DFT results

Q: What does LDA give for monoclinic (P21/c) ZrO2 with Y on 3.12% of the cation sites and V on 3.12% of the cation sites (stress-free, one quasi-random Zr30YVO64 cell) (remark: not checked against measurements)?
A: The energy difference from the polar Pca2_1 phase, E − E(Pca2_1) is -34.1 meV per formula unit.

Task: estimate the HSE06 on r2SCAN+rVV10 geometries result for Tm-doped monoclinic HfO₂ (P21/c) with Tm on 12.5% of cation sites and charge-compensating vacancies on 3.12% of O sites (stress-free, Hf₂₈Tm₄O₆₂ SQS supercell, one configuration) (remark: not checked against measurements).
Answer: energy difference from the polar Pca2_1 phase, E − E(Pca2_1) -45.2 meV per formula unit